DFT results

1. Ca2CoH5 (I4mm): DD-r²SCANH calculated energy band gap 1.4 eV